Computed values

Task: estimate the DD-PBE0 on HSE06 geometries result for an In-site vacancy complexed with N incorporated on the P sublattice in cubic indium monophosphide (F-43m) (q = -2, S = 1/2, approximate Cs symmetry).
Answer: combined contribution of all indium atoms to the net spin magnetisation 0.05 electrons, combined contribution of all nitrogen atoms to the net spin magnetisation 0.01 electrons and combined contribution of all phosphorus atoms to the net spin magnetisation 0.95 electrons